Task: estimate the HSE06 result for NbNi4 (space group R-3m) (remark: doubtful: the cell isn't fully relaxed).
Answer: net magnetization 0.60 μB/atom

Task: estimate the MS1 result for In<sub>2</sub>Pd<sub>4</sub>Zr<sub>3</sub> (space group P-3m1, no. 164).
Answer: near-Fermi-level density of states (DOS, window half-width ≈ 0.2 eV) 0.515 states/eV per atom

Task: estimate the LDA result for Li3NpS4 (space group Pmmm).
Answer: near-Fermi-level density of states (DOS, window half-width ≈ 0.4 eV) 0.848 states/eV per atom, spin polarisation of the electronic states near the Fermi level 82.17 % and largest on-site spin moment 2.525 μB

Q: What does r²SCAN give for Zn7S5SeTe (space group R3m)?
A: The calculated density is 5.561 g/cm³, the ⟨d<sub>NN</sub>⟩ is 2.540 Å, the lattice constant a is 3.651 Å, the unit-cell edge length c is 63.99 Å and the average distance from the Zn site to its 6 nearest neighbors is 2.606 Å.